Within HSE, a neutral O vacancy (site 11 of 12) in PbBi3Fe3TiO12 (P1) (supercell size: 40 atoms, reference: pure elements) (remark: not the ground state) is found to have an E_form of 3.15 eV.
A neutral Hf-on-Nb antisite in HfTa4Nb2C7 (P-1) (28-atom simulation cell) was studied in r²SCAN, where its density of states N(E) averaged over approximately EF ± 0.4 eV equals 0.277 states/eV per atom.